First-principles data

formula & symmetry & functional & result \\
\hline
Be10B3C2 & #139 & r2SCAN & formation energy from the elements -0.05 eV/atom \\
NaBaSeF & P4/nmm & HSE06 & calculated band-gap energy 3.77 eV \\